Calculated properties

Within r2SCAN, Ta2Mo (I4/mmm) is found to have an interband ε2 (0.5 eV) of 68, an interband ε2 (0.75 eV) of 29, an interband ε2 (1 eV) of 20, an interband ε2 (1.25 eV) of 31, an interband ε2 (1.5 eV) of 25 and an interband ε2 (2 eV) of 21.